Calculated properties

Y2Pd6B (space group P4/mmm, No. 123), Vac_Pd× center (13-fold site), 36-site supercell, all Δμ = 0 relative to the elemental phases by HSE06 (remark: doubtful: it includes the strain energy of another functional's geometry) → defect formation energy 2.28 eV
La3CoGa3Ge2 (space group P-62m, No. 189), (10-10) slab, 12.4 Å slab by HSE06 → average DOS within approximately ±0.2 eV of the Fermi level 0.225 states/eV per atom, spin polarization P close to the Fermi level 18.25 %, max. atomic spin moment m_s 1.359 μB